{"compound": "titanium nitride", "space_group": "Fm-3m", "system": "freestanding 1.06-nm-thick (100)-oriented thin film, 5 atomic layers", "method": "RPBE on rescaled r²SCAN geometries", "remark": "not checked against measurements", "excess energy over the bulk crystal (0 K) [eV/atom]": 0.117, "excess energy per nominal surface area (0 K) [J/m²]": 1.02}
{"compound": "Al", "space_group": "Fm-3m", "system": "in biaxial tension in (110), equal strains in the plane, free along its normal", "method": "r2SCAN", "volume change (at 0.8% biaxial strain) [%]": 1.0, "volume change (at 2% biaxial strain) [%]": 2.5, "volume change (at 4% biaxial strain) [%]": 5.2, "volume change (at 6% biaxial strain) [%]": 8.1, "volume change (at 8% biaxial strain) [%]": 11.3, "volume change (at 10% biaxial strain) [%]": 14.6}
{"compound": "F transfer from adsorbed Al(N(CH3)2)2F to the Al-terminated Al3Ta(110) surface to leave adsorbed Al(N(CH3)2)2", "method": "harmonic transition-state theory on RPBE//rev-vdW-DF2", "log10 of the forward rate constant in s⁻¹ (200 °C)": 6.0, "log10 of the forward rate constant in s⁻¹ (300 °C)": 7.3, "log10 of the forward rate constant in s⁻¹ (400 °C)": 8.2, "log10 of the backward rate constant in s⁻¹ (300 °C, per site at unit coverages)": 11.9, "log10 of the reaction probability per collision from the gas (300 °C)": 0.0}
{"compound": "a-In-Zn-O (cation ratio In:Zn = 5:1)", "system": "O atom (bonded to 3 In and 1 Zn; 3.91 Å from the defect) at interstitial H (charge -1; as H on metal; nearest metals In at 1.9 Å, In at 2.0 Å, In at 2.2 Å, In at 3.2 Å and Zn at 3.3 Å)", "method": "r2SCAN", "remark": "not checked against measurements; a learned potential made the glass; usually not the lowest form at this charge; without the cell's charged background, about 0.2 eV higher per unit of positive charge; with the core hole its sign may differ", "initial-state O 1s binding-energy shift (relative to its element's mean in the defect-free film) [eV]": -0.11, "initial-state O 1s binding-energy shift (relative to the same atom without the defect) [eV]": -0.09}
{"compound": "dissociation of adsorbed cyclo[C(C(CH)(CH3))CCHC(CH3)(O)CHCH] into cyclo[C(C(C)(CH3))CCHC(CH3)(O)CHCH]* and H* on Ru(10-11)", "method": "RPBE//rev-vdW-DF2", "remark": "not checked against measurements", "reaction energy (each species adsorbed separately) [eV]": -0.05}
{"compound": "amorphous Al2O3 film surface with an areal OH density of 7.2/nm²", "system": "reaction O-H* + EtI → O-C2H5* + HI (EtI = iodoethane), 1.11 nm² cell, gas at 10 Pa", "method": "transition-state theory on ωB97M-V//r²SCAN+rVV10", "remark": "r2SCAN+rVV10 missed its lab check on sticking probabilities; one patch of a glass that a learned potential made; other bonds change too; the slab has a lower form", "log10 of the net rate per site in s⁻¹, ignoring competing reactions (150 °C)": -3.4, "log10 of the net rate per site in s⁻¹, ignoring competing reactions (250 °C)": -2.8, "log10 of the net rate per site in s⁻¹, ignoring competing reactions (350 °C)": -2.4, "log10 of the net rate per site in s⁻¹, ignoring competing reactions (450 °C)": -2.1}
{"compound": "iodine transfer from adsorbed SiI3N(C(CH3)(NCH3))(CH3) to the Ni-terminated δ-Ni2Si(100) surface (b < a < c cell) leaving adsorbed SiI2N(C(CH3)(NCH3))(CH3)", "method": "r²SCAN+rVV10//rev-vdW-DF2", "remark": "the same calculation in rev-vdW-DF2 missed its lab check", "energy of the transition state relative to the gas-phase reactant [eV]": -2.00}
{"compound": "amorphous In-Ga-Zn oxide (In:Ga:Zn = 4:2:3)", "system": "O atom (neighbours Zn at 1.95 Å (which has 5 O), In at 2.04 Å (5 O), In at 2.12 Å (6 O); 2.78 Å from the defect) at an O vacancy (charge 0; the missing O was bonded to 4 In; nearest metals In at 2.2 Å, In at 2.2 Å, In at 2.4 Å, In at 2.4 Å and In at 3.1 Å)", "method": "LAK on r²SCAN geometries", "remark": "such values missed their lab check; a learned potential made the glass", "quadrupole coupling C_Q of ¹⁷O [MHz]": 3.20, "field-gradient asymmetry η": 0.68}
{"compound": "ferroelectric Pca2_1 ZrO2(111) film sandwiched between N-terminated MoN(0001) electrodes under short-circuit conditions", "system": "6 cation planes thick, NiAs-type MoN strained to fit the film, abrupt single-domain model, polarization counted from cubic fluorite", "method": "r²SCAN+rVV10", "remark": "not checked against measurements; an electrode reconstructed; the film became distorted at an interface", "out-of-plane polarization in the film's middle as a share of the bulk's [%]": 82}
{"compound": "unsupported (112) nanosheet comprising 8 cationic layers of t-Hf0.5Zr0.5O2 (P42/nmc)", "system": "indexed on a 3.6 × 3.6 × 5.2 Å cell, Hf and Zr in alternate planes, with 3 H2O taken up on each face per 37 Å² cell", "method": "r²SCAN on r²SCAN+rVV10 geometries", "remark": "not checked against measurements; it may have no barrier to the lower form; some molecules are loosely bound and turn easily; sensitive to the arrangement of H; only metastable", "magnitude of the difference between its faces' vacuum levels [eV]": 0.01}
{"compound": "IGZO", "space_group": "P2/m", "system": "F at an interstitial site neighboring F at an interstitial site, Ga and Zn ordered in rows, charge -1, spin 1/2, about Cs symmetry, nucleus: In with 6 O at 2.15 to 2.24 Å, 4.58 Å from the atom with the most spin, mean of 2 alike", "method": "PBEsol on HSE06 geometries", "remark": "this charge is never the stable one; the isotropic part lacks core polarization", "isotropic ¹¹⁵In hyperfine coupling a [MHz]": -13.3, "axial ¹¹⁵In hyperfine coupling b (A∥ = a + 2b) [MHz]": 2.38}
{"compound": "amorphous In-Ga-Zn-O (In:Ga:Zn = 1:4:1)", "system": "H atom (neighbours Ga at 1.59 Å (which has 3 O), Ga at 1.92 Å (5 O); nearest O at 2.46 and 2.57 Å) at an O vacancy holding one H (charge 0; as H on metal; the missing O was bonded to 1 In and 3 Ga; nearest metals Ga at 1.8 Å, Ga at 2.0 Å, Ga at 2.4 Å, In at 2.5 Å and Ga at 3.3 Å)", "method": "r2SCAN", "remark": "a learned potential made the glass; this form is never the stable one in HSE06", "net s spin on the atom (in its PAW sphere) [electrons]": 0.000}
{"compound": "copper", "space_group": "Fm-3m", "system": "F_i diffusion", "method": "r²SCAN+rVV10 + harmonic transition-state theory on rescaled r²SCAN geometries and vibrations", "remark": "not checked against measurements; most of the impurity would be trapped at vacancies, so a measured diffusivity would be lower", "log10 of the diffusivity in m²/s (100 °C)": -9.8, "log10 of the diffusivity in m²/s (400 °C)": -8.5, "log10 of the diffusivity in m²/s (800 °C)": -7.8, "activation energy of diffusion (Arrhenius slope at 400 °C) [eV]": 0.22, "log10 of the diffusion prefactor D0 in m²/s (400 °C)": -6.8}
{"compound": "gaseous LaCl2(NEtMe)", "system": "name: dichloro(ethylmethylamido)lanthanum", "method": "r²SCAN-D4//ωB97X-D3(BJ)", "remark": "not checked against measurements", "vertical ionization energy [eV]": 8.07, "adiabatic ionization energy [eV]": 7.32, "vertical electron affinity [eV]": 0.95, "adiabatic electron affinity [eV]": 1.00, "anion vertical detachment energy [eV]": 1.12}
{"compound": "isolated V⁰–Re⁰ atom pair", "system": "lowest electronic state found, spin-unrestricted", "method": "scalar-relativistic r²SCAN", "expectation value of S² (0.7 Å apart)": 0.00, "expectation value of S² (0.8 Å apart)": 0.00, "expectation value of S² (0.9 Å apart)": 0.00, "expectation value of S² (1 Å apart)": 0.00, "expectation value of S² (1.1 Å apart)": 0.00, "expectation value of S² (1.2 Å apart)": 0.00}
{"compound": "Si-doped t-Hf0.5Zr0.5O2 (P42/nmc, 6.25% Si on cation sites)", "system": "clamped to the polar phase's (001) plane at -2% biaxial strain, in its own lowest orientation, one quasi-random Hf15Zr15Si2O64 cell", "method": "r²SCAN+rVV10", "remark": "the tetragonal cell is distorted, and is tetragonal only on average", "density [g/cm³]": 7.985, "effective polar phonon frequency [cm-1]": 288}